Co2NiSi6 (P-3m1), at 4 GPa by DFT-LDA => density of states within about 0.2 eV of the Fermi energy 0.213 states/eV per atom